DFT results

With LDA, we obtain for CdI2-type MgI2 (P-3m1) (-1.2% biaxial strain in the (0001) plane) an electron effective mass of 0.44 mₑ.
Calculations on orthorhombic HfZr$_{3}$O$_{8}$ (Amm2) with rSCAN yield an electron effective mass of 0.88 mₑ.